First-principles data

one extra H2O molecule (intact or dissociated into two OH groups) in a-InGaZnO4 (cooling rate 270 K/ps), at a site beside a void where it rests at charge 0 as two hydroxyls, with O bonded to Ga at 1.88 Å, In at 2.14 Å, and O bonded to Ga at 1.90 Å, In at 2.24 Å, Fermi level at the conduction band minimum, against water vapour | HISS (remark: a learned potential made the glass; not checked against measurements, and a related check on crystals missed; without dispersion; one site in one model; includes a lasting rearrangement of the glass) | defect formation energy, q = 0 -1.32 eV